Calculated properties

compound; space group; system; method; electron affinity [eV]
ZrBrCl; P2_1/m, monoclinic; two-dimensional crystal, 2L; rVV10; 4.18
MoGe2O6(001) slab; C2/c, monoclinic; 10.6 Å thick film; r²SCAN; 5.00
GaAl4PAs4(100) slab; Imm2, orthorhombic; 8.0 Å thick film; HSE12s+SOC; 4.04
YSeF(11-20) slab; P6_3/mmc, hexagonal; 5.9 Å thick film; HSE; 3.32